1. amorphous InGaZnO4 (cooled at 270 K/ps), O atom (bonded to 1 In, 1 Ga and 2 Zn; 3.86 Å from the defect) at interstitial H (charge -1; as H on metal; nearest metals Ga at 1.6 Å, Ga at 2.0 Å, In at 2.6 Å, Zn at 3.5 Å and Zn at 3.5 Å): r²SCAN (remark: not checked against measurements; a learned potential made the glass; usually not the lowest form at this charge; without the cell's charged background, about 0.2 eV higher per unit of positive charge; with the core hole its sign may differ) O 1s binding energy shift in the initial-state approximation, relative to the O mean in the pristine film 0.03 eV, initial-state O 1s core-level binding energy shift relative to the same atom in the defect-free structure -0.02 eV